{"formula": "adsorbate-free Al (111) facet", "case": "surface Al atom (bonded to 9 Al, and to Al of the adsorbate; 0.1 Å above the adsorbate-free surface's top heavy atom) beside intact adsorbed AlCl3, coverage = 0.91/nm2", "xc": "r²SCAN+rVV10", "smallest bonded Al–Al distance [Å]": 2.81, "maximum bond distance r_max(Al–Al) [Å]": 2.88, "d(Al_surf–Al_ads) [Å]": 2.59}